Simulation summary

MgSiO3 post-perovskite [Cmcm]
functional: r²SCAN
arithmetic mean of the Voigt and Reuss shear moduli: 129.7 GPa
Young's modulus (Voigt–Reuss–Hill average): 326.7 GPa
ν (Hill average): 0.260
longitudinal wave velocity of the polycrystalline aggregate: 9.856 km s⁻¹
transverse acoustic velocity vT in polycrystalline form: 5.614 km s⁻¹
observed: MgSiO3 (bridgmanite, Pnma): shear modulus 184.2 GPa; MgSiO3 (enstatite, Pbca): Poisson's ratio 0.22; MgSiO3 (perovskite, Pnma): longitudinal speed of sound 10.94 km/s (298 K, isotropic average), transverse speed of sound 6.69 km/s (298 K, isotropic average); MgSiO3 (phase not stated): Young's modulus 90 GPa (ceramic)

Cd3ZnS4 [R-3m], at 4 GPa
functional: SCAN
calculated Eg: 0.48 eV

Rh4Co5Ni [P-6m2]
functional: LDA (VWN)
calculated Eg: 0.00 eV

hexagonal CGaNbZr [#187], P-6m2 order with 0% unlike pairs
functional: HSE
calculated Eg: 0.00 eV